Task: estimate the result of a mean-field microkinetic model on r²SCAN+rVV10//rev-vdW-DF2 (worse than guessing on published processes) for Ir(CH2CHCHCH2)Cp → O2 → H2 thermal ALD of Ir on Ir(100) (doses: 10 Pa for 2 s then 100 Pa for 10 s then 100 Pa for 10 s, with 5 s purges) (remark: this model missed its lab check; the model has no sink for the precursor's carbon, so any that stays limits growth; self-limited growth).
Answer: net Ir atom uptake per ALD cycle at 100 °C 1.7 atoms/nm², net Ir atom uptake per ALD cycle at 200 °C 1.7 atoms/nm², net Ir atom uptake per ALD cycle at 300 °C 1.7 atoms/nm² and net Ir atom uptake per ALD cycle at 400 °C 1.7 atoms/nm²